Simulation summary

Crystal, Symmetry, Case, Functional, Remark, Substitution energy [eV]
Hf2TiVO8, Pm, "Ta dopant on a Hf site (site 1 of 2), 1 out of 4", r2SCAN+rVV10, doubtful: it includes the strain energy of another functional's geometry, 2.03